Simulation summary

crystal & symmetry & case & theory & remark & result & experiment \\
\hline
CrSi2-type Sn$_{2}$Hf & - & - & r2SCAN, intrinsic part, bands filled at 300 K & - & spin Hall conductivity in r2SCAN -281 ħ/e S/cm; spin Hall conductivity in r2SCAN with the spin along its own flow 287 ħ/e S/cm & - \\
TlCuZrS3 & Cmcm & - & DFT (r2SCAN) & - & formation energy -1.19 eV per atom & - \\
AlCa$_{3}$Sb$_{3}$ & Pnma, No. 62 & - & hybrid DFT (HSE06) & - & calculated band gap 0.76 eV & band gap 0.65 eV \\
V$_{4}$NiCuO$_{12}$ & C2, No. 5 & - & r2SCAN+U & - & free path beyond which half of the heat is carried at 300 K by the Boltzmann equation in r2SCAN+U 7.3 nm; share of the heat-carrying phonons' scattering that is by four-phonon collisions at 300 K by the Boltzmann equation in r2SCAN+U 23.3 % & - \\
(010)-oriented ZnDyCsTe$_{3}$ surface & Cmcm, No. 63 & - & r2SCAN+rVV10 & 4f levels left out & ionization potential 2.87 eV & - \\
InScS$_{3}$ & R3c, No. 161 & - & r2SCAN+rVV10 & - & bulk modulus 88 GPa & - \\
CaB$_{2}$O$_{4}$(I) & - & (001) surface & DFT (r2SCAN) & - & ionization potential 6.49 eV & - \\
W$_{5}$Li$_{7}$O$_{16}$ & Cm, No. 8 & - & r2SCAN+U+rVV10, with HSE06's ε∞ & - & highest vibration at Γ, with the longitudinal shift 928 cm⁻¹ & - \\
Y4Se3S & I4/mmm & - & DFT (r2SCAN) & - & net magnetic moment 0.00 μB per atom & - \\
PrRhBr & P-3m1 & - & DFT (r2SCAN) & - & volume 29.0 Å³ per atom & - \\
TiLiF$_{5}$ & C2/c, No. 15 & - & r2SCAN+U & - & volume 13.0 Å³ per atom & - \\
Sc7V9O24 & P1 & - & r2SCAN+U & - & density 4.35 g/cm³; energy above competing phases 13 meV/atom & - \\
MnP-type PdSi & - & - & DFT (r2SCAN) & - & London penetration depth without defects in r2SCAN, with any correction for spin-orbit coupling 42 nm; coherence length without defects in r2SCAN, with any correction for spin-orbit coupling 6072 nm; product of λ and the phonons' mean square energy in r2SCAN, with any correction for spin-orbit coupling 178 meV²; logarithmic mean energy of the phonons that couple 16.9 meV & - \\
Ga$_{4}$GeBi$_{2}$Se & I$\bar{4}$2m, No. 121 & - & r2SCAN+rVV10 & - & volume 27.4 Å³ per atom & - \\
Ru$_{3}$Mg$_{2}$O$_{8}$ & C2/m, No. 12 & - & DFT (r2SCAN) & - & largest atomic moment 1.21 μB; magnetisation 0.00 T; lead of parallel spins over the best other order -29 meV per magnetic atom & - \\
Ag$_{6}$GeO$_{8}$S & I4$_{1}$/amd, No. 141 & - & DFT (r2SCAN) & - & bulk modulus 80 GPa & - \\